{"formula": "amorphous gallium-zinc oxide (5:1 Ga:Zn)", "case": "Ga atom (bonded to 4 O; to 5 O without the defect; 3.74 Å from the defect) at an O vacancy holding two H (charge +2; as one H on metal and a hydroxyl; the missing O was bonded to 3 Ga; nearest metals Ga at 1.6 Å, Ga at 2.6 Å, Ga at 3.0 Å, Ga at 3.3 Å and Ga at 3.3 Å)", "xc": "DFT (r2SCAN)", "remark": "such values missed their lab check; a learned potential made the glass; the sign means little, as η is near 1", "nuclear quadrupole coupling constant C_Q of ⁷¹Ga [MHz]": -12.9, "quadrupolar asymmetry parameter η_Q": 0.92}
{"formula": "bare W(110) slab", "case": "Cl atom (bonded to 3 W of the surface; one of 3 alike) of reacted PCl3 (split into P (on W) and 3 × Cl (on W)), coverage 0.88 × 10¹⁴ cm⁻²", "xc": "r2SCAN ΔSCF on r2SCAN+rVV10 geometries", "remark": "its lab check passed, but had no case like this; other products may be lower", "E_B(Cl 2p3/2) (E_F = 0, calibrated to one experimental line) [eV]": 199.56}
{"formula": "ligand-exchange intermediate for MoO2Cl2(g) + BBr3(g) → MoO2BrCl(g) + BBr2Cl(g)", "case": "2S+1 = 1, both reactant-side and product-side bonds present", "xc": "PBE0-D3(BJ)//ωB97X-D3(BJ)", "remark": "not checked against measurements", "relative enthalpy ΔH at 298 K (isolated reactants taken as zero) [kJ/mol]": 18.3}
{"formula": "4H-SiC", "case": "barium dopant on a carbon site (BaC), 4H polytype, hexagonal carbon site, q = +2, 2 unpaired spins, without phonon-carrier scattering, defect density 1e20 cm⁻³, orientation-averaged", "xc": "HSE06 (partly with r2SCAN force constants) + T-matrix and Boltzmann transport", "remark": "the same calculation in r2SCAN missed its lab check on dopants that give free carriers; the defect's scattering is probably a little low; leaves out scattering by the defect's spin or reorientation; from a small supercell, whose images affect the defect strongly", "lattice thermal conductivity κ_L at 300 K for a boundary mean free path of 20 nm [W/m·K]": 23.5, "lattice thermal conductivity κ_L at 300 K for a boundary mean free path of 100 nm [W/m·K]": 48.8, "lattice thermal conductivity κ_L at 300 K for a boundary mean free path of 1000 nm [W/m·K]": 79.2}
{"formula": "clean Au(111) slab", "case": "etch step CF4(g) → CF3 (on 1 Au) + F (on 3 Au) (CF4 breaking its C-F bond), simulation cell with a 1.16 nm² cross-section parallel to the surface", "xc": "rev-vdW-DF2//r2SCAN+rVV10", "remark": "not checked against measurements", "forward activation barrier starting from the adsorbed reactant [eV]": 2.66, "apparent activation barrier relative to the separated reactants [eV]": 2.53, "E_b,rev [eV]": 1.21, "overall activation energy, taken as the largest climb from any state to a later one [eV]": 2.66}
{"formula": "amorphous InGaZnO_x (In/Ga/Zn molar ratio 1/3/6)", "case": "O atom (neighbours Zn at 1.98 Å (which has 4 O), Zn at 1.99 Å (4 O), Zn at 2.01 Å (4 O), In at 2.18 Å (3 O); 1.54 Å from the defect) at an O vacancy (charge 0; the missing O was bonded to 1 In, 1 Ga and 2 Zn; nearest metals In at 1.6 Å, Ga at 1.9 Å, Zn at 2.1 Å, Zn at 2.1 Å and Zn at 3.5 Å)", "xc": "r2SCAN with a full core hole", "remark": "such values missed their lab check; a learned potential made the glass", "O K-edge onset energy relative to that of the same atom in the defect-free cell [eV]": -0.07, "O K-edge XANES centroid shift (same atom, with defect minus without) [eV]": -0.10}
{"formula": "SiH3SiHSiH3 adsorbed on Si-terminated TiSi(210) (axes b < c < a)", "xc": "rev-vdW-DF2", "remark": "an adsorbate has partly split", "Bader charge on the adsorbate (net) [e]": -1.02, "ΔΦ upon adsorption (1 adsorbate per 0.97 nm²) [eV]": 0.23}
{"formula": "amorphous InGaZnO_x (In/Ga/Zn molar ratio 10/1/1)", "case": "O atom (bonded to 3 In; 3.52 Å from the defect) at an O vacancy holding one H (charge -1; as H on metal; the missing O was bonded to 4 In; nearest metals In at 2.0 Å, In at 2.5 Å, In at 2.5 Å, Ga at 2.7 Å and In at 3.2 Å)", "xc": "HSE06 on r2SCAN geometries", "remark": "such values missed their lab check; a learned potential made the glass; it may ionize in a larger cell; metals trap two of the electrons, and in HSE06 such forms are almost never as stable as charge +1; includes a lasting rearrangement of the glass", "¹⁷O quadrupole coupling constant (C_Q) [MHz]": 5.48}
{"formula": "bare Rh(111)", "case": "band of the antisymmetric In-C stretch of CH3 bonded to In (one mode per cell) at the reacting site after the step InMe3 → InMe2* + Me*, 1.0 nm² cell", "xc": "rev-vdW-DF2", "remark": "not checked against measurements; the product may have lower forms", "per-cell infrared absorption intensity for light polarized normal to the surface [km/mol]": 0.8}
{"formula": "cubic B1 N1", "sg": "F-43m", "case": "complex formed by a magnesium dopant on a boron site and a nitrogen-site vacancy (MgB–VN), charge +2, atom: N with 3 B at 1.50 to 1.52 Å and 1 Mg at 1.90 Å, 1.9 Å from the defect", "xc": "DFT (r2SCAN)", "ground-state Bader charge of N [e]": -2.21, "N Bader charge variation ΔQ with respect to the perfect lattice [e]": -0.02}
{"formula": "gaseous Ni(acac)2", "case": "name: bis(acetylacetonato)nickel", "xc": "G0W0@ωB97X-D3(BJ)//ωB97X-D3(BJ)", "remark": "not checked against measurements; a ground state's spin is unsure; spin-contaminated", "E_B of occupied level 13 (numbered from the HOMO, degenerate levels grouped) [eV]": 13.0, "E_B of occupied level 14 (numbered from the HOMO, degenerate levels grouped) [eV]": 13.1, "E_B of occupied level 15 (numbered from the HOMO, degenerate levels grouped) [eV]": 13.4, "E_B of occupied level 16 (numbered from the HOMO, degenerate levels grouped) [eV]": 13.5, "E_B of occupied level 17 (numbered from the HOMO, degenerate levels grouped) [eV]": 13.6, "E_B of occupied level 18 (numbered from the HOMO, degenerate levels grouped) [eV]": 14.2}
{"formula": "alpha-Al2O3", "case": "iridium dopant on an aluminum site (IrAl), charge +1, spin 1/2, about C3 symmetry, nucleus: Al with 6 O at 1.81 to 2.07 Å, 2.72 Å from the atom with the most spin", "xc": "r2SCAN on HSE06 geometries", "e²qQ/h of ²⁷Al [MHz]": 7.14, "spin density integrated over the atom's Voronoi cell [electrons]": 0.002}
{"formula": "cubic Al1 Ru1", "sg": "Pm-3m", "case": "added Al atom, having replaced one Ru by kick-out, that Ru pushed off its site", "xc": "r2SCAN + defect scattering theory", "remark": "not checked against measurements; may not be converged with the cell's size; less reliable, as a host atom has left its site; may depend on the cell's size", "dilute-limit defect resistivity per at.% [μΩ cm per at.%]": 21.6}
{"formula": "a-Nb2O5", "case": "one triplet O2 molecule, most favorable site in one cell, center to nearest glass atom 2.36 Å before insertion, shortest contact after insertion 2.69 Å for O–O, no thermal motion", "xc": "r2SCAN+rVV10", "remark": "a learned potential made the glass; the search can miss sites where the gas takes an electron or reacts", "highest harmonic frequency of the guest (host atoms fixed) [cm⁻¹]": 1620, "2nd highest guest harmonic frequency in the frozen-host approximation [cm⁻¹]": 220, "3rd highest guest harmonic frequency in the frozen-host approximation [cm⁻¹]": 190, "4th highest harmonic vibrational wavenumber of the guest in the rigid glass [cm⁻¹]": 140, "5th highest harmonic vibrational wavenumber of the guest in the rigid glass [cm⁻¹]": 120, "6th highest harmonic vibrational wavenumber of the guest in the rigid glass [cm⁻¹]": 50}
{"formula": "low-k organosilicate glass (SiCOH) with a 1:3 CH3:Si ratio (Si30C10O55H30 supercell)", "case": "reaction Si-O + HBr → Si-Br + H-O of one molecule with one Si-O bond, one bond selected for low E_TS, r = 1.62 Å, CN(attacked Si) = 4 O, CN(leaving O) = 2 Si, θ(Si–O–Si) = 122°", "xc": "r2SCAN+rVV10", "remark": "barely checked against measurements; the glass is a bond-switching model; probably about 0.2 eV too low, to judge by coupled cluster on molecules; the attacked bond doesn't fully break", "saddle-point energy (isolated molecule + pristine glass taken as zero) [eV]": 0.66, "E_act with respect to the molecule's most favorable state next to the bond [eV]": 1.10}
{"formula": "low quartz (SiO2)", "case": "complex formed by a sulfur dopant on an oxygen site and a tin dopant on a silicon site (SO–SnSi), charge -1, spin 1/2, about C1 symmetry, nucleus: O with 2 Si at 1.61 Å, 3.33 Å from the atom with the most spin", "xc": "hybrid DFT (HSE06)", "isotropic ¹⁷O hyperfine constant A_iso [MHz]": -18.6, "¹⁷O anisotropic hfi parameter (A∥ − a)/2 [MHz]": -1.72, "¹⁷O quadrupole coupling constant [MHz]": -5.45, "electric field gradient asymmetry parameter": 0.22, "spin density integrated over the atom's Voronoi cell [electrons]": 0.034, "s-orbital spin population in the atom's PAW sphere [electrons]": 0.002}